Computed values

Task: estimate the DFT-PBE result for BHS [P213].
Answer: total magnetic moment per atom 0.0 μB/atom

Task: estimate the r²SCAN+rVV10 result for Cs2CdO2 [Pbcn, No. 60].
Answer: shear modulus 11 GPa and Young's modulus 30 GPa

Q: What does r²SCAN+U give for MnPd2F6 [Pbcn]?
A: The site magnetic moment (max.) is 4.17 μ_B, the magnetisation μ0M is 0.00 T and the energy advantage of parallel spin alignment over the best alternative arrangement is -96 meV per magnetic atom.

Q: What does r²SCAN+rVV10 give for Li2GeC3Br4 [P3m1]?
A: The average volume per atom is 22 Å³ per atom.